Computed values

low-quartz SiO2(10-10) with 7.6 vicinal silanols per nm², reaction O-H* + SiH3(NiPr2) → O-SiH3* + HNiPr2 (first ligand exchange), cell cross-section 1.31 nm² parallel to the surface
functional: ωB97M-V//r2SCAN+rVV10
remark: r2SCAN+rVV10 missed its lab check on barriers
highest minimum-to-saddle barrier: 0.17 eV
apparent activation energy (TS relative to the separated reactants): -0.59 eV
backward barrier from the adsorbed products: 0.47 eV
Ea,overall incl. desorption (largest energy increase from any state to a later one): 0.39 eV